Simulation summary

dissociation of adsorbed HCOOH into adsorbed CHOH and O on N(CH$_3$)$_2$-precovered Mo(110) (2.7 N(CH$_3$)$_2$ per nm²), A = 1.12 nm² by r2SCAN+rVV10//rev-vdW-DF2 (remark: the same calculation in rev-vdW-DF2 missed its lab check on clean surfaces' barriers; the barrier may be too high, as the path starts above the reactants' lowest state) → activation barrier relative to the adsorbed reactant 0.42 eV, reverse activation barrier from the separately adsorbed products 1.82 eV, TS energy shift, covered minus clean surface, gas-referenced 0.14 eV